{"compound": "L12 TiRh₃", "method": "DFT (r2SCAN)", "cohesive energy [eV per atom]": 5.90}